First-principles data

An unsupported (110) film with a thickness of 1.14 nm, made of WSi2 (space group I4/mmm) (5 atomic layers thick, top surface covered by an ordered oxygen overlayer at 5.6 atoms nm⁻²) was studied in PBEsol + non-self-consistent spin-orbit coupling on rescaled r2SCAN geometries, where its DOS at E_F per conductor atom equals 0.488 states/(eV atom).